Computed values

[rev-vdW-DF2] ClISc in P1, Cm ordered phase: N(E) within ~0.4 eV of E_F = 0.683 states/eV per atom, total-energy difference E − E(ordered C2/m) = 3.246 meV/atom
[AM05] BaCaNbO6Ta in F-43m, +3% [001] uniaxial strain, lateral dimensions fixed: N(E) within ~0.2 eV of E_F = 0.267 states/eV per atom
[DFT (PBEsol)] CoFeNi6 in Cmcm, +1% biaxial strain parallel to (010): volume = 10.6 Å³/atom
[DFT (PBEsol)] Ag8V in I4/mmm: volume = 16.6 Å³/atom
[LAK] NaBaCdBi in F-43m: volume = 36.5 Å³/atom
[DFT (LDA)] Co2CuNiO4 in P2/m: N(E) within ~0.2 eV of E_F = 0.433 states/eV per atom
[mBEEF] Ga2InRh8Ti2Zn3 in I4/mmm: N(E) within ~0.4 eV of E_F = 0.234 states/eV per atom
[optB86b-vdW] S7SeSn2V2 in P3m1, constrained to the Nb2Sn2S7Se lattice: net magnetic moment μ = 0.17 μB per atom